| compound | system | theory | remark | gas-phase electronic contribution to ΔG‡ at 25 °C [kJ/mol] | implicit-solvent correction to the activation free energy at 25 °C [kJ/mol] | ZPE correction to the activation free energy at 25 °C [kJ/mol] | ΔH‡_thermal (25 °C, excl. ZPE) [kJ/mol] | activation entropy term −TΔS‡ at 25 °C [kJ/mol] |
|---|---|---|---|---|---|---|---|---|
| the aqueous cleavage of the Zr-O bond of Zr(OH)3-OSi(OH)3 (a cluster model of a silicate of Zr) by H2O2 (keeping its O-O bond) | 3 further explicit waters, etchant at 1 mol/L, a path on which the metal first binds the new group | ωB97M-V/SMD//B3LYP-D4 | this method missed its lab check; the metal has fewer neighbors than in many solids, so may react far more easily than its film; the metal may hold too few waters; ωB97M-V's barriers on metals are below measured ones; forms with a further bridge, which can be much lower, were left out | 81.8 | -33.0 | -4.6 | -3.0 | 4.1 |
| bond-cleaving attack of HF, accompanied by AcOH, on the Si–N bond of the Si3N4 cluster model Si(NHSiH₃)₃-NH₂ in water | 3 additional explicit water molecules, 1 M preassociated etchant, associative pathway | ωB97M-V/SMD//B3LYP-D4 | this method missed its lab check; ωB97M-V's Si-N barriers are far below those from measured etch rates | 51.9 | -6.1 | -14.1 | 5.2 | -13.0 |
| aqueous cleavage of the Si-O bond of Si(OH)-O at a corner of the cube Si8O12, whose other corners bear H (a cluster model of SiO2) by H3PO4 | associative attack at 1 molar etchant, with 3 more water molecules included explicitly | ωB97M-V/SMD//B3LYP-D4 | this method missed its lab check | -57.4 | 73.4 | 1.4 | -2.6 | 66.4 |
| Si-Si cleavage reaction between F⁻(aq) and the Si(SiH₃)₂(OH)-SiH₃ cluster model of silicon | associative attack at 1 molar etchant, with 2 more water molecules included explicitly | ωB97M-V/SMD//B3LYP-D4 | this method missed its lab check | -119.7 | 108.4 | 5.1 | 0.0 | 51.1 |
| Si-H bond oxidation by ClO⁻ in water (Si cluster model SiH(SiH₃)₂-H) | extra explicit H2O: 3, etchant: 1 mol/L, reaction type: multistep oxidation | ωB97M-V/SMD//B3LYP-D4 | this method missed its lab check | -18.5 | 61.5 | 3.5 | -0.2 | 53.1 |
| the aqueous cleavage of the Si-Ge bond of Si(GeH3)2(OH)-GeH3 (a cluster model of SiGe) by water | 3 further explicit waters, in pure water, associative path | ωB97M-V/SMD//B3LYP-D4 | this method missed its lab check; a lower path may exist; ωB97M-V's barriers for Ge and SiGe are far above those from measured etch rates | 74.9 | -22.8 | -4.7 | -1.5 | 48.2 |
| aqueous-phase NH₃ attack cleaving the Ti–N linkage of the Ti(OH)₃-NHTi(OH)₃ cluster representing an oxidized titanium nitride surface | 3 additional explicit waters, etchant concentration 1 mol/L, via initial coordination of the entering group to the metal | ωB97M-V/SMD//B3LYP-D4 | this method missed its lab check; the metal has fewer neighbors than in many solids, so may react far more easily than its film; the metal may hold too few waters; ωB97M-V's barriers on metals are below measured ones; forms with a further bridge, which can be much lower, were left out | 56.7 | 10.2 | -14.2 | 2.3 | -8.1 |
| oxidation of the Si–Sn bond in the SiGeSn cluster model SiF₃-SnH₃ by HO₂⁻ in water | extra explicit H2O: 3, etchant: 1 mol/L, reaction type: multistep oxidation | ωB97M-V/SMD//B3LYP-D4 | this method missed its lab check; B3LYP-D4 and ωB97M-V disagree, so the saddle may be misplaced | 79.3 | -22.6 | -9.0 | 4.7 | -8.0 |